DFT results

Compound & Symmetry & System & Functional & Remark & Result \\
\hline
monoclinic Cu₂SiS₃ & - & +1.8% [100]/[010] shear strain & r²SCAN+D3(BJ)-ATM & - & orientationally averaged effective hole mass (harmonic average) 0.714 mₑ; total energy per atom referenced to zero strain 0.753 meV atom⁻¹; shear stress 0.778 GPa \\
Sn4Zn2Se5Te & P3m1 & - & r2SCAN & doubtful: the gap is so narrow that the bands may be inverted & orientationally averaged effective hole mass (harmonic average) 0.380 mₑ \\
BaSr2CaZr2Ti2O12 & R3m & - & PBEsol & - & orientationally averaged effective hole mass (harmonic average) 1.349 mₑ \\
alpha-Bi₂SeO₅ & - & +5.4% [001]/[100] shear strain & rVV10 & - & orientationally averaged effective hole mass (harmonic average) 1.808 mₑ; total energy per atom referenced to zero strain 4.028 meV atom⁻¹; shear stress 1.440 GPa \\
weberite-type La₃NbO₇ & Pnma, orthorhombic & +2.4% equibiaxial strain in (100) & r2SCAN & - & orientationally averaged effective hole mass (harmonic average) 2.852 mₑ; total energy per atom referenced to zero strain 10.76 meV atom⁻¹; direction-averaged in-plane stress σip (positive for tension) 4.666 GPa \\
Ag2ReF6 & P-3m1 & - & r2SCAN & - & orientationally averaged effective hole mass (harmonic average) 5.574 mₑ; highest spin moment of any atom 2.562 Bohr magnetons \\
CsO₂Cl & Cmcm, orthorhombic & +1.5% equibiaxial strain in (100) & mTASK & - & orientationally averaged effective hole mass (harmonic average) 3.037 mₑ \\
ScTlSe₂O₈ & P-3m1, trigonal & - & PBEsol & doubtful & orientationally averaged effective hole mass (harmonic average) 3.578 mₑ \\
BaSrCl4 & P4/mmm & +2.4% biaxial strain in the (110) plane, other dimensions held & LDA & - & orientationally averaged effective hole mass (harmonic average) 0.972 mₑ; total energy per atom referenced to zero strain 10.48 meV atom⁻¹; direction-averaged in-plane stress σip (positive for tension) 2.378 GPa \\
C₄H₄GaI₃N₂ & P-1, triclinic & +0.8% equibiaxial strain in (001) & LDA & - & orientationally averaged effective hole mass (harmonic average) 2.304 mₑ \\
Bi₃AlO₆ & R3, rhombohedral & pressure: 9 GPa & PBEsol & - & orientationally averaged effective hole mass (harmonic average) 1.198 mₑ \\
Cs₂NaGaBr₆ & Fm-3m, cubic & using the Cs₂NaInBr₆ cell parameters & HSE06 & doubtful & orientationally averaged effective hole mass (harmonic average) 1.485 mₑ \\